Relaxed structures from a DFT study of these cases:
- a Si vacancy with added 3 H near the interface of SiO2 on Si(001) (model 2)
- a Si vacancy near the interface of SiO2 on Si(001) (model 2)

They can include metastable forms and reference structures, such as a clean host or a free molecule. Learned potentials proposed many of the starting structures, and made any amorphous part.

A periodic cell (H9O84Si166, charge +3), relaxed in r2SCAN:
259
Lattice="12.1738 0 0 0 12.1738 0 0.0833 -0.0539 29.9199" pbc="T T T"
H 12.152 8.214 0.059
Si 9.076 6.947 0.175
Si 7.012 10.757 0.529
Si 4.118 5.272 0.654
O 7.876 7.93 0.684
Si 0.947 0.415 0.803
O 8.629 5.567 0.902
H 3.543 1.251 1.128
Si 10.069 3.004 1.069
O 3.908 6.824 1.073
Si 11.173 7.761 1.062
Si 4.933 1.776 1.203
Si 0.028 4.094 1.204
O 2.052 11.434 1.164
Si 10.91 11.651 1.244
Si 7.326 8.86 1.922
O 2.994 9.112 1.922
Si 6.157 0.065 2.207
Si 8.747 4.598 2.212
Si 1.146 2.342 2.284
Si 4.756 3.776 2.353
Si 12.069 6.075 2.436
Si 3.563 7.664 2.419
Si 10.987 9.653 2.446
Si 9.923 1.148 2.478
Si 2.52 10.58 2.467
Si 6.752 4.29 3.524
Si 5.614 8.013 3.534
Si 7.936 0.675 3.641
Si 9.034 9.204 3.638
Si 4.376 11.516 3.63
Si 2.975 3.016 3.659
Si 1.794 6.674 3.704
Si 10.29 5.472 3.805
Si 0.618 10.241 3.834
Si 11.656 1.833 3.858
Si 6.153 6.135 4.901
Si 3.688 1.181 4.976
Si 7.321 2.501 4.987
Si 2.417 4.839 5.04
Si 9.651 7.355 5.03
Si 4.96 9.725 5.026
Si 8.499 11.012 5.027
Si 10.993 3.677 5.147
Si 0.042 12.123 5.128
Si 1.232 8.436 5.151
Si 5.5 1.856 6.345
Si 4.298 5.498 6.306
Si 1.901 0.594 6.413
Si 9.125 3.072 6.416
Si 7.869 6.726 6.418
Si 11.5 7.905 6.434
Si 3.101 9.117 6.404
Si 6.729 10.376 6.434
Si 10.344 11.57 6.423
Si 0.631 4.295 6.477
Si 6.098 0.036 7.737
Si 4.897 3.681 7.713
Si 3.686 7.286 7.736
Si 9.755 1.241 7.76
Si 1.268 2.428 7.769
Si 8.53 4.905 7.769
Si 12.172 6.111 7.81
Si 7.317 8.541 7.798
Si 10.946 9.742 7.781
Si 2.475 10.934 7.77
Si 7.937 0.625 9.091
Si 11.604 1.83 9.123
Si 3.077 3.079 9.117
Si 6.694 4.291 9.113
Si 1.838 6.748 9.128
Si 5.456 7.954 9.12
Si 0.625 10.346 9.121
Si 4.29 11.611 9.113
Si 10.34 5.502 9.162
Si 9.154 9.128 9.176
Si 7.295 2.426 10.437
Si 12.194 -0.017 10.486
Si 3.659 1.235 10.485
Si 10.983 3.658 10.477
Si 2.463 4.915 10.466
Si 6.1 6.14 10.457
Si 1.23 8.55 10.526
Si 4.858 9.784 10.478
Si 8.54 10.99 10.47
Si 9.82 7.322 10.565
Si 5.485 1.85 11.84
Si 9.124 3.003 11.779
Si 0.632 4.312 11.832
Si 4.276 5.549 11.829
Si 7.902 6.793 11.811
Si 6.692 10.442 11.79
Si 1.848 0.58 11.858
Si 3.035 9.229 11.863
Si 10.38 11.529 11.853
Si 11.657 7.913 11.999
Si 8.483 4.878 13.015
Si 1.239 2.453 13.106
Si 6.012 0.006 13.219
Si 9.722 1.173 13.169
Si 4.902 3.706 13.156
Si 3.732 7.419 13.16
Si 7.392 8.688 13.15
Si 10.996 9.764 13.337
Si 2.41 10.969 13.345
Si 0.174 6.05 13.37
Si 11.586 1.861 14.439
Si 3.083 2.984 14.446
Si 10.228 5.489 14.398
Si 5.567 8.125 14.444
Si 7.868 0.55 14.526
Si 6.735 4.331 14.497
Si 2.136 6.785 14.746
Si 9.124 9.227 14.675
Si 4.252 11.549 14.715
Si 0.585 10.399 14.79
H 2.703 4.12 15.32
Si 10.71 3.611 15.708
Si 6.307 6.317 15.693
Si 7.322 2.436 15.773
Si 9.338 7.168 15.81
Si 3.601 1.278 15.94
Si 12.098 0.203 15.999
Si 1.105 8.444 16.098
Si 4.855 9.688 16.094
Si 8.44 11.03 16.104
O 7.811 6.722 16.381
H 1.422 4.768 16.482
Si 3.933 6.305 16.572
Si 12.188 4.867 16.905
Si 5.468 2.085 17.11
Si 11.424 7.113 17.057
Si 10.057 0.24 17.208
Si 9.201 2.507 17.163
Si 3.178 8.422 17.321
Si 1.723 0.979 17.351
Si 6.689 10.189 17.558
O 5.214 3.594 17.659
Si 4.153 4.675 18.22
H 2.101 12.065 18.285
O 5.851 1.158 18.384
O 0.209 4.032 18.446
O 8.98 3.214 18.643
O 2.794 3.861 18.571
O 10.783 9.867 18.645
O 11.253 7.303 18.678
Si 1.534 2.921 18.774
O 3.135 8.589 18.945
H 11.623 3.879 19.078
Si 5.939 11.857 19.051
Si 10.669 11.395 19.203
O 6.356 7.31 19.441
O 8.87 8.195 19.372
Si 10.454 8.49 19.437
Si 7.298 8.641 19.357
O 4.762 5.247 19.594
O 4.474 11.493 19.647
O 12.111 11.856 19.805
Si 9.202 3.075 20.246
O 1.228 2.757 20.34
O 6.986 11.975 20.273
O 10.848 3.123 20.394
O 9.557 11.393 20.389
Si 5.438 6.428 20.464
Si 3.04 8.366 20.557
H 7.038 9.412 20.593
O 8.73 1.671 20.833
O 2.3 0.072 20.934
O 11.095 8.61 20.9
Si 8.362 0.11 21.043
O 8.471 4.266 21.043
O 4.214 7.341 21.029
O 1.552 7.874 20.959
Si 3.652 11.336 21.037
Si 0.712 12.083 21.223
O 3.27 9.789 21.261
Si 12.128 2.709 21.353
O 6.358 5.762 21.625
O 11.817 6.288 21.747
Si 0.107 7.842 21.703
O 12.16 1.203 21.911
Si 7.381 4.639 22.213
O 0.564 10.845 22.207
O 4.6 11.773 22.254
O 12.182 3.766 22.533
H 8.222 11.983 22.462
O 6.598 3.282 22.648
Si 11.976 5.298 23.009
O 0.115 8.539 23.173
O 8.163 5.171 23.534
Si 12.187 10.122 23.536
Si 4.589 0.026 23.811
O 4.93 1.596 23.833
O 1.122 5.794 23.762
O 10.68 10.669 23.767
O 10.717 5.427 23.983
Si 6.138 2.622 24.067
O 3.115 11.888 24.398
Si 9.365 4.808 24.576
O 9.567 3.197 24.679
O 5.695 11.424 24.678
O 7.367 1.836 24.788
O 0.944 10.461 24.821
O 8.197 10.663 24.796
O 5.561 6.406 24.911
O 5.589 3.804 25.01
O 3.242 5.145 24.977
O 6.306 8.904 24.967
Si 9.73 11.091 25.011
O 9.712 0.543 25.167
Si 1.672 5.386 25.21
Si 8.875 1.917 25.391
Si 4.762 5.106 25.446
Si 6.722 10.408 25.373
Si 2.355 10.95 25.465
O 0.959 3.978 25.632
Si 6.01 7.619 25.878
O 3.275 9.686 25.879
O 9.137 5.461 26.037
O 1.346 6.612 26.221
O 10.315 10.2 26.225
O 2.897 2.406 26.535
O 7.329 7.238 26.732
O 0.425 1.554 26.835
Si 1.374 2.893 26.768
O 4.827 7.911 26.942
O 2.109 11.734 26.853
O 8.817 2.223 26.979
O 6.679 10.54 27.008
H 3.623 2.635 27.126
O 4.748 5.16 27.066
Si 8.246 6.025 27.259
Si 3.703 9 27.291
O 12.01 8.492 27.485
Si 1.094 7.432 27.594
Si 11.127 9.867 27.567
Si 0.888 0.221 27.665
O 7.311 4.797 27.774
O 11.995 11.2 27.89
O 2.408 8.311 27.971
O 5.408 2.924 28.064
Si 5.765 4.513 28.123
O 1.189 3.676 28.158
O 5.479 0.3 28.267
O 4.393 10.067 28.316
Si 5.805 10.876 28.35
O 9.285 0.147 28.483
Si 8.886 1.721 28.495
O 9.141 6.602 28.494
O 0.889 6.277 28.737
O 9.996 9.771 28.76
Si 5.864 1.686 29.013
O 1.292 0.731 29.159
O 7.461 1.828 29.246
Si 1.311 4.794 29.287
O 9.884 2.634 29.389
O 5.479 5.142 29.58
Si 9.388 11.087 29.558
O 2.867 4.764 29.785

A periodic cell (H9O84Si166, charge +3), relaxed in r2SCAN:
259
Lattice="12.1738 0 0 0 12.1738 0 0.0833 -0.0539 29.9199" pbc="T T T"
H 12.115 8.177 0.069
Si 9.05 6.927 0.204
Si 6.995 10.739 0.526
Si 4.092 5.242 0.656
O 7.843 7.908 0.696
Si 0.914 0.404 0.804
O 8.591 5.547 0.926
H 3.497 1.226 1.13
Si 10.051 2.993 1.082
O 3.844 6.79 1.077
Si 11.14 7.742 1.084
Si 4.887 1.748 1.205
Si 0.011 4.086 1.201
O 2.01 11.411 1.158
Si 10.883 11.637 1.26
Si 7.287 8.844 1.924
O 2.943 9.087 1.925
Si 6.119 0.04 2.204
Si 8.713 4.572 2.231
Si 1.111 2.327 2.291
Si 4.718 3.748 2.359
Si 3.515 7.639 2.418
Si 9.884 1.132 2.488
Si 12.032 6.053 2.454
Si 10.944 9.636 2.458
Si 2.475 10.56 2.464
Si 6.71 4.257 3.538
Si 5.568 7.989 3.536
Si 7.893 0.651 3.645
Si 4.33 11.496 3.623
Si 2.937 2.996 3.669
Si 1.753 6.655 3.723
Si 8.991 9.179 3.652
Si 10.253 5.447 3.824
Si 0.578 10.228 3.843
Si 11.617 1.819 3.867
Si 6.103 6.109 4.903
Si 3.645 1.159 4.98
Si 7.27 2.465 5.002
Si 9.599 7.329 5.044
Si 4.896 9.704 5.017
Si 8.446 10.987 5.034
Si 2.372 4.817 5.051
Si 12.167 12.106 5.136
Si 10.944 3.651 5.168
Si 1.18 8.419 5.162
Si 4.252 5.473 6.319
Si 1.857 0.575 6.416
Si 5.448 1.819 6.367
Si 9.069 3.037 6.432
Si 7.811 6.701 6.429
Si 11.451 7.883 6.446
Si 3.054 9.1 6.414
Si 6.66 10.361 6.425
Si 10.294 11.546 6.427
Si 0.584 4.272 6.493
Si 4.848 3.655 7.724
Si 3.632 7.264 7.744
Si 6.036 -0.005 7.766
Si 9.69 1.202 7.776
Si 1.218 2.402 7.777
Si 8.464 4.872 7.779
Si 12.117 6.089 7.822
Si 7.224 8.527 7.782
Si 10.891 9.721 7.789
Si 2.432 10.922 7.775
Si 7.872 0.593 9.123
Si 11.544 1.796 9.122
Si 3.031 3.041 9.125
Si 6.632 4.261 9.141
Si 1.788 6.725 9.135
Si 5.396 7.925 9.144
Si 9.055 9.135 9.134
Si 0.587 10.334 9.117
Si 10.273 5.478 9.161
Si 4.236 11.559 9.161
Si 3.632 1.212 10.507
Si 7.237 2.398 10.469
Si 10.912 3.622 10.469
Si 2.41 4.881 10.459
Si 6.031 6.112 10.486
Si 9.672 7.329 10.491
Si 1.185 8.539 10.52
Si 4.788 9.722 10.544
Si 8.474 10.955 10.501
Si 12.154 12.138 10.492
Si 9.063 2.985 11.804
Si 0.57 4.272 11.794
Si 4.212 5.478 11.849
Si 7.834 6.764 11.839
Si 11.487 7.99 11.84
Si 6.638 10.382 11.844
Si 1.818 0.557 11.862
Si 5.443 1.817 11.898
Si 10.334 11.53 11.86
Si 2.967 9.13 11.962
Si 1.218 2.437 13.11
Si 8.393 4.846 13.054
Si 12.037 6.108 13.098
Si 9.688 1.166 13.187
Si 4.871 3.685 13.22
Si 7.29 8.619 13.221
Si 3.631 7.249 13.28
Si 10.95 9.767 13.329
Si 5.998 12.139 13.265
Si 2.399 10.958 13.369
Si 11.571 1.851 14.433
Si 10.156 5.48 14.386
Si 3.052 2.939 14.483
Si 1.596 6.856 14.468
Si 7.861 0.526 14.566
Si 6.698 4.312 14.586
Si 5.496 7.961 14.562
Si 9.089 9.232 14.68
Si 0.566 10.428 14.789
Si 4.253 11.496 14.765
H 2.602 4.02 15.392
H 1.391 5.558 15.498
Si 10.857 3.674 15.708
Si 7.41 2.437 15.809
Si 9.406 7.196 15.811
H 3.761 5.55 15.891
Si 6.418 6.267 15.911
Si 12.129 0.234 16.018
Si 3.684 1.261 15.974
Si 1.124 8.481 16.093
Si 4.861 9.604 16.135
Si 8.473 11.026 16.153
O 7.934 6.727 16.471
Si 0.244 5.079 16.669
Si 4.361 6.153 17.123
Si 11.478 7.236 17.053
Si 10.097 0.299 17.245
Si 5.603 1.994 17.19
Si 9.317 2.612 17.196
Si 1.773 1.051 17.328
Si 3.243 8.282 17.352
Si 6.749 10.014 17.555
O 1.251 4.458 17.753
O 5.47 3.434 17.934
H 2.096 -0.007 18.314
O 5.978 0.913 18.328
Si 1.656 3.091 18.58
O 9.083 3.387 18.628
Si 4.412 4.4 18.689
O 11.314 7.452 18.662
O 10.475 9.962 18.769
O 3.026 8.554 18.949
Si 5.99 11.637 19.042
O 3.152 3.449 19.071
Si 10.63 11.502 19.29
Si 7.305 8.47 19.388
O 6.33 7.16 19.491
O 8.871 8.009 19.451
Si 10.406 8.514 19.489
O 4.507 11.326 19.61
O 0.651 3.015 19.822
O 12.145 11.76 19.815
O 5.034 4.94 20.067
Si 8.971 3.132 20.24
O 7 11.671 20.301
O 8.083 1.816 20.482
O 9.62 11.804 20.52
Si 3 8.311 20.564
H 7.024 9.261 20.602
Si 5.486 6.375 20.659
O 2.377 0.011 20.828
O 10.439 2.812 20.807
O 11.095 8.693 20.923
Si 8.213 0.291 21.003
O 8.313 4.389 21.014
O 4.152 7.242 20.99
O 1.516 7.855 20.998
Si 3.692 11.251 21.008
Si 11.995 2.767 21.188
Si 0.8 12.109 21.178
O 3.296 9.714 21.285
Si 0.077 7.9 21.747
O 0.253 1.33 21.769
O 11.71 6.382 21.82
O 6.428 6 21.922
O 4.612 11.73 22.233
O 0.11 3.862 22.31
Si 7.392 4.743 22.319
O 0.632 10.96 22.269
H 8.123 0.194 22.459
O 6.575 3.401 22.732
Si 12.017 5.3 22.969
O 0.134 8.626 23.197
O 8.279 5.168 23.605
Si 12.222 10.207 23.559
O 1.174 5.793 23.716
Si 4.612 0.014 23.781
O 4.963 1.582 23.779
O 10.709 10.739 23.783
Si 6.129 2.636 24.094
O 10.838 5.311 24.052
O 3.147 11.902 24.407
Si 9.46 4.764 24.643
O 5.715 11.407 24.651
O 7.367 1.843 24.791
O 9.607 3.154 24.762
O 8.21 10.636 24.768
O 5.608 6.353 24.944
O 6.322 8.879 24.949
O 0.959 10.509 24.867
O 3.254 5.173 25.006
Si 9.731 11.082 25.026
O 5.54 3.742 25.104
Si 1.673 5.386 25.184
O 9.685 0.52 25.255
Si 6.734 10.387 25.346
Si 8.854 1.898 25.441
Si 4.763 5.088 25.493
Si 2.388 10.974 25.483
O 0.98 3.965 25.597
Si 6.048 7.598 25.874
O 3.303 9.696 25.875
O 9.216 5.437 26.098
O 1.31 6.596 26.205
O 10.306 10.157 26.222
O 2.901 2.408 26.575
O 7.38 7.236 26.72
O 0.438 1.544 26.814
Si 1.372 2.893 26.753
O 4.861 7.904 26.93
O 2.148 11.742 26.886
O 8.735 2.211 27.026
O 6.684 10.529 26.985
H 3.626 2.681 27.148
O 4.737 5.162 27.114
Si 8.277 6.018 27.273
Si 3.726 8.986 27.274
O 12.023 8.486 27.498
Si 1.101 7.42 27.581
Si 11.133 9.856 27.561
Si 0.895 0.218 27.658
O 7.313 4.811 27.789
O 2.429 8.285 27.939
O 11.998 11.197 27.863
O 5.432 2.921 28.089
O 1.132 3.682 28.135
Si 5.773 4.514 28.151
O 5.493 0.29 28.259
O 4.407 10.049 28.312
Si 5.813 10.864 28.328
O 9.271 0.133 28.501
Si 8.854 1.702 28.532
O 9.146 6.594 28.526
O 0.909 6.279 28.742
O 10.007 9.763 28.764
Si 5.854 1.669 29.03
O 1.255 0.733 29.166
O 7.446 1.793 29.32
Si 1.3 4.783 29.275
O 9.865 2.622 29.405
O 5.479 5.129 29.616
Si 9.38 11.065 29.563
O 2.86 4.712 29.765

A periodic cell (H9O84Si166, charge +1), relaxed in r2SCAN:
259
Lattice="12.1738 0 0 0 12.1738 0 0.0833 -0.0539 29.9199" pbc="T T T"
H 12.124 8.184 0.059
Si 9.06 6.948 0.2
Si 7.025 10.748 0.543
Si 4.113 5.254 0.662
O 7.849 7.936 0.664
Si 0.932 0.413 0.82
O 8.596 5.577 0.929
H 3.518 1.238 1.134
Si 10.057 3.013 1.093
O 3.879 6.806 1.06
Si 11.157 7.758 1.086
O 2.043 11.43 1.149
Si 4.906 1.762 1.221
Si 0.021 4.1 1.216
Si 10.906 11.649 1.265
Si 7.314 8.845 1.94
O 2.986 9.107 1.89
Si 6.144 0.057 2.215
Si 8.729 4.596 2.233
Si 1.128 2.341 2.301
Si 4.736 3.764 2.369
Si 3.541 7.655 2.413
Si 9.918 1.156 2.489
Si 12.048 6.073 2.46
Si 10.989 9.658 2.465
Si 2.511 10.57 2.458
Si 6.733 4.277 3.541
Si 5.585 8.008 3.511
Si 7.924 0.668 3.64
Si 9.027 9.196 3.623
Si 4.352 11.504 3.621
Si 2.954 3.014 3.679
Si 1.79 6.684 3.7
Si 10.268 5.467 3.821
Si 0.63 10.23 3.829
Si 11.642 1.821 3.881
Si 6.125 6.134 4.901
Si 3.672 1.173 4.979
Si 7.3 2.481 4.999
Si 2.386 4.849 5.048
Si 9.634 7.36 5.046
Si 4.937 9.721 5.022
Si 8.486 11.002 5.023
Si 0.045 12.114 5.135
Si 10.963 3.666 5.161
Si 1.219 8.439 5.168
Si 4.284 5.49 6.308
Si 1.891 0.575 6.424
Si 5.477 1.832 6.363
Si 9.101 3.048 6.432
Si 7.851 6.719 6.41
Si 11.496 7.899 6.432
Si 3.097 9.108 6.407
Si 6.7 10.368 6.415
Si 10.329 11.553 6.409
Si 0.611 4.284 6.484
Si 4.875 3.672 7.718
Si 3.674 7.285 7.744
Si 6.08 0.009 7.759
Si 9.73 1.209 7.767
Si 1.244 2.415 7.772
Si 8.49 4.892 7.771
Si 12.137 6.102 7.817
Si 7.278 8.543 7.785
Si 10.932 9.739 7.783
Si 2.48 10.933 7.786
Si 7.909 0.6 9.115
Si 11.578 1.802 9.12
Si 3.064 3.048 9.117
Si 6.673 4.275 9.131
Si 1.83 6.726 9.117
Si 5.45 7.934 9.139
Si 9.112 9.14 9.143
Si 0.611 10.351 9.115
Si 10.314 5.479 9.157
Si 4.276 11.57 9.16
Si 12.184 -0.017 10.506
Si 3.663 1.227 10.511
Si 7.279 2.415 10.458
Si 10.939 3.624 10.473
Si 2.444 4.89 10.455
Si 6.077 6.126 10.488
Si 9.722 7.324 10.506
Si 1.217 8.545 10.499
Si 4.852 9.74 10.54
Si 8.52 10.972 10.503
Si 9.101 2.987 11.808
Si 0.617 4.262 11.785
Si 4.256 5.495 11.842
Si 1.843 0.578 11.874
Si 5.486 1.842 11.875
Si 7.89 6.759 11.853
Si 11.552 7.974 11.859
Si 2.994 9.156 11.918
Si 6.691 10.391 11.859
Si 10.355 11.559 11.88
Si 1.246 2.455 13.142
Si 8.456 4.844 13.075
Si 12.105 6.067 13.132
Si 6.042 0.005 13.25
Si 9.704 1.195 13.234
Si 4.915 3.702 13.215
Si 3.669 7.294 13.239
Si 7.358 8.624 13.233
Si 10.979 9.768 13.308
Si 2.417 10.956 13.352
Si 10.232 5.447 14.414
Si 11.592 1.886 14.471
Si 3.102 2.977 14.486
Si 1.668 6.864 14.462
Si 5.528 7.992 14.534
Si 7.86 0.559 14.614
Si 6.747 4.318 14.582
Si 9.159 9.216 14.7
Si 4.274 11.547 14.704
Si 0.573 10.4 14.766
H 2.724 4.062 15.425
H 3.913 5.812 15.557
Si 10.96 3.712 15.814
H 1.425 5.474 15.762
Si 9.51 7.167 15.825
Si 7.39 2.474 15.894
Si 6.506 6.285 15.888
Si 12.125 0.201 15.991
Si 3.674 1.264 15.957
Si 1.113 8.451 16.096
Si 4.896 9.697 16.061
Si 8.499 11.014 16.154
O 8.012 6.733 16.469
Si 0.458 4.937 16.933
Si 4.383 6.405 16.854
Si 10.108 0.298 17.239
Si 5.542 1.972 17.226
Si 9.355 2.625 17.215
Si 11.542 7.107 17.157
Si 3.257 8.452 17.241
Si 1.725 1.089 17.269
Si 6.764 9.962 17.524
O 3.691 5.491 18.02
O 5.173 3.318 18.066
O 5.998 0.86 18.315
H 2.059 0.16 18.374
Si 1.365 3.205 18.385
O 9.127 3.357 18.681
O 11.243 7.466 18.723
O 10.33 9.964 18.79
Si 4.141 4.219 18.901
O 3.07 8.57 18.87
Si 6.029 11.578 19.016
O 2.764 3.431 19.211
Si 10.612 11.497 19.283
O 6.27 6.986 19.45
Si 7.191 8.353 19.361
O 0.186 3.17 19.505
O 8.78 7.986 19.532
Si 10.307 8.521 19.517
O 4.554 11.266 19.606
O 12.149 11.644 19.807
O 4.887 4.785 20.203
Si 8.897 3.119 20.274
O 7.058 11.596 20.267
O 7.983 1.811 20.481
Si 2.976 8.294 20.472
O 9.659 11.898 20.535
Si 5.389 6.267 20.644
H 6.784 9.13 20.552
O 2.406 12.128 20.766
O 4.077 7.183 20.924
O 1.459 7.893 20.867
O 11.029 8.756 20.934
Si 8.205 0.29 20.992
O 10.296 2.799 21.007
Si 11.9 2.855 21.034
O 8.211 4.399 20.984
Si 3.712 11.196 20.983
Si 0.828 -0.029 21.103
O 3.295 9.664 21.254
O 0.368 1.46 21.497
Si 0.061 7.973 21.694
O 11.68 6.47 21.828
O 6.335 5.972 21.93
O 0.167 3.964 22.101
O 4.607 11.677 22.227
Si 7.335 4.743 22.32
O 0.623 11.168 22.345
H 8.096 0.183 22.448
O 6.569 3.38 22.756
Si 12.013 5.321 22.9
O 0.216 8.731 23.118
O 8.252 5.19 23.579
Si 12.236 10.287 23.558
O 4.954 1.552 23.748
O 1.148 5.789 23.7
Si 4.61 -0.017 23.77
O 10.699 10.737 23.794
O 10.822 5.227 23.966
Si 6.098 2.615 24.108
O 3.147 11.889 24.404
Si 9.435 4.756 24.606
O 5.716 11.391 24.645
O 9.542 3.144 24.734
O 7.319 1.826 24.836
O 8.205 10.613 24.774
O 6.311 8.866 24.947
O 0.953 10.535 24.892
O 3.226 5.212 25.007
O 5.602 6.333 24.952
Si 9.72 11.077 25.036
O 5.476 3.724 25.091
O 9.654 0.518 25.249
Si 1.641 5.399 25.177
Si 6.727 10.371 25.357
Si 8.821 1.893 25.453
Si 4.731 5.082 25.5
Si 2.391 10.984 25.501
O 0.958 3.975 25.594
Si 6.043 7.584 25.875
O 3.299 9.701 25.887
O 9.221 5.448 26.059
O 1.268 6.615 26.186
O 10.304 10.166 26.233
O 2.918 2.48 26.511
O 7.385 7.232 26.706
O 0.455 1.556 26.817
Si 1.38 2.911 26.751
O 4.855 7.896 26.927
O 2.171 11.773 26.893
O 8.751 2.223 27.032
O 6.676 10.517 26.989
O 4.722 5.149 27.117
H 3.616 2.604 27.163
Si 8.284 6.012 27.259
Si 3.729 8.985 27.285
O 12.02 8.497 27.497
Si 1.089 7.422 27.582
Si 11.134 9.87 27.575
Si 0.908 0.233 27.672
O 7.306 4.803 27.743
O 12.017 11.205 27.847
O 2.427 8.279 27.931
O 5.437 2.906 28.078
O 1.164 3.688 28.137
Si 5.772 4.5 28.145
O 5.503 0.283 28.267
O 4.416 10.041 28.319
Si 5.83 10.855 28.359
O 9.286 0.148 28.499
Si 8.869 1.714 28.544
O 9.147 6.581 28.514
O 0.911 6.271 28.727
O 10.015 9.784 28.772
Si 5.861 1.665 29.043
O 1.269 0.748 29.171
O 7.453 1.804 29.315
Si 1.313 4.784 29.292
O 9.87 2.646 29.406
O 5.496 5.12 29.605
Si 9.394 11.091 29.587
O 2.88 4.729 29.761
